Calculated properties

Task: estimate the DFT (r2SCAN) result for InPtMg$_3$ in C2/m.
Answer: unscreened intraband plasma energy 4.94 eV, lowest principal unscreened plasma frequency 4.22 eV, lowest-energy plasmon 11.71 eV, plasmonic figure of merit −ε′/ε″ at 633 nm 0.51, solar absorptance of an opaque sample 32 % and fraction of daylight transmitted by a 10-nm-thick film 22 %

Q: What does DFT (r2SCAN) give for Bi$_2$La$_5$O$_{12}$ in C2/m?
A: The unscreened intraband plasma energy is 1.28 eV, the lowest principal unscreened plasma frequency is 0.45 eV, the lowest-energy plasmon is 0.98 eV, the threshold photon energy ħω_ib for interband absorption is 2.75 eV, the extent of the optically clear region above the plasmon energy is 1.76 eV and the solar absorptance of an opaque sample is 84 %.

Task: estimate the DFT (r2SCAN) result for RhFe$_3$ in Fm$\bar{3}$m.
Answer: unscreened intraband plasma energy 5.55 eV, lowest-energy plasmon 8.80 eV, plasmonic figure of merit −ε′/ε″ at 633 nm 0.24, solar absorptance of an opaque sample 37 %, fraction of daylight transmitted by a 10-nm-thick film 22 % and mean ε2 over 800–2500 nm (interband only, no Drude term) 42

Task: estimate the DFT (r2SCAN) result for Cu$_2$Rh$_4$Y$_2$B in I4/mmm.
Answer: unscreened intraband plasma energy 3.94 eV, lowest principal unscreened plasma frequency 3.02 eV, lowest-energy plasmon 12.38 eV, solar absorptance of an opaque sample 46 %, fraction of daylight transmitted by a 10-nm-thick film 21 % and width of the hyperbolic region 0.00 eV

Task: estimate the DFT (r2SCAN) result for Rh$_5$La$_2$Sb$_2$ in P4/mmm.
Answer: unscreened intraband plasma energy 3.25 eV, lowest-energy plasmon 12.01 eV, plasmonic figure of merit −ε′/ε″ at 633 nm 0.18, solar absorptance of an opaque sample 41 %, fraction of daylight transmitted by a 10-nm-thick film 28 % and width of the hyperbolic region 0.00 eV

Task: estimate the r²SCAN+rVV10 result for AuCoTe$_4$ in C2/m.
Answer: unscreened intraband plasma energy 3.83 eV, lowest principal unscreened plasma frequency 2.08 eV, lowest-energy plasmon 17.64 eV, plasmonic figure of merit −ε′/ε″ at 633 nm 0.29, solar absorptance of an opaque sample 37 % and fraction of daylight transmitted by a 10-nm-thick film 21 %

Task: estimate the DFT (r2SCAN) result for Nb2WZn in P4/mmm.
Answer: unscreened intraband plasma energy 3.73 eV, lowest principal unscreened plasma frequency 3.49 eV, lowest-energy plasmon 20.81 eV, solar absorptance of an opaque sample 39 %, fraction of daylight transmitted by a 10-nm-thick film 16 % and width of the hyperbolic region 0.00 eV

Task: estimate the DFT (r2SCAN) result for Hf4Cu2S in C2/m.
Answer: unscreened intraband plasma energy 3.30 eV, lowest principal unscreened plasma frequency 2.59 eV, lowest-energy plasmon 17.89 eV, plasmonic figure of merit −ε′/ε″ at 633 nm 0.05, solar absorptance of an opaque sample 45 % and fraction of daylight transmitted by a 10-nm-thick film 31 %

Q: What does DFT (r2SCAN) give for GaIrMnNb in F$\bar{4}$3m?
A: The unscreened intraband plasma energy is 2.68 eV, the lowest-energy plasmon is 16.24 eV, the solar absorptance of an opaque sample is 47 %, the fraction of daylight transmitted by a 10-nm-thick film is 19 % and the mean ε2 over 800–2500 nm (interband only, no Drude term) is 30.

Task: estimate the DFT (r2SCAN) result for IrTa$_2$Si$_2$ in C2/m.
Answer: unscreened intraband plasma energy 2.64 eV, lowest principal unscreened plasma frequency 2.45 eV, lowest-energy plasmon 21.72 eV, solar absorptance of an opaque sample 45 %, fraction of daylight transmitted by a 10-nm-thick film 20 % and width of the hyperbolic region 0.00 eV

Q: What does DFT (r2SCAN) give for GaIr$_2$YSi in P4/nmm?
A: The unscreened intraband plasma energy is 4.45 eV, the lowest principal unscreened plasma frequency is 3.98 eV, the lowest-energy plasmon is 19.11 eV, the solar absorptance of an opaque sample is 45 %, the fraction of daylight transmitted by a 10-nm-thick film is 27 % and the width of the hyperbolic region is 0.00 eV.

Q: What does r²SCAN+rVV10 give for La4GeSe2S in Imma?
A: The unscreened intraband plasma energy is 3.68 eV, the lowest principal unscreened plasma frequency is 3.62 eV, the lowest-energy plasmon is 11.84 eV, the solar absorptance of an opaque sample is 61 %, the fraction of daylight transmitted by a 10-nm-thick film is 56 % and the width of the hyperbolic region is 0.00 eV.

Task: estimate the DFT (r2SCAN) result for ZnPd$_2$Ba in R$\bar{3}$m.
Answer: unscreened intraband plasma energy 4.82 eV, lowest principal unscreened plasma frequency 3.23 eV, lowest-energy plasmon 6.32 eV, plasmonic figure of merit −ε′/ε″ at 633 nm 0.14, solar absorptance of an opaque sample 44 % and fraction of daylight transmitted by a 10-nm-thick film 43 %

Task: estimate the r²SCAN+rVV10 result for BaMgRuP in P4/nmm.
Answer: unscreened intraband plasma energy 3.77 eV, lowest principal unscreened plasma frequency 1.31 eV, lowest-energy plasmon 9.58 eV, plasmonic figure of merit −ε′/ε″ at 633 nm 0.23, solar absorptance of an opaque sample 47 % and fraction of daylight transmitted by a 10-nm-thick film 47 %

Q: What does DFT (r2SCAN) give for TaWMo in P3m1?
A: The unscreened intraband plasma energy is 7.03 eV, the lowest principal unscreened plasma frequency is 6.89 eV, the lowest-energy plasmon is 10.58 eV, the plasmonic figure of merit −ε′/ε″ at 633 nm is 0.08, the solar absorptance of an opaque sample is 35 % and the fraction of daylight transmitted by a 10-nm-thick film is 18 %.

Task: estimate the DFT (r2SCAN) result for Au$_2$CuMn in P4/mmm.
Answer: unscreened intraband plasma energy 7.68 eV, lowest principal unscreened plasma frequency 7.57 eV, plasmonic figure of merit −ε′/ε″ at 633 nm 0.87, solar absorptance of an opaque sample 28 %, fraction of daylight transmitted by a 10-nm-thick film 42 % and width of the hyperbolic region 0.00 eV